| Crystal | System | Functional | Remark | Stable charge with the Fermi level at the VBM of 4H-SiC [e] | Stable charge with the Fermi level at the CBM of 4H-SiC [e] |
|---|---|---|---|---|---|
| regular C-C bond with added H and OH near the interface of SiO2 on the polar faces of 4H-SiC (model 4) | interface 1 (SiO2 on the silicon face, (0001), of 4H-SiC), 1.1 Å into the 4H-SiC | r²SCAN | one site in one model; shallow levels aren't counted; a lower structure may be missing; the passivant doesn't stay bonded at the defect; the defect moves or rebonds away from this site; a nearby site is lower; a lower state of another sort isn't counted; its depth differs with its charge | 2 | -2 |
| interstitial O near the interface of Al2O3 on 4H-SiC(0001) | 0.5 Å into the amorphous Al2O3 from interface 2, the C face, (000-1), of 4H-SiC against Al2O3, bonded to 3 Al at charge 0, bonded to 4 Al at charge -2 | TASK | one site in one model; shallow levels aren't counted; includes a wider rearrangement of the stack; the defect moves or rebonds away from this site; its depth differs with its charge | 0.00 | -2 |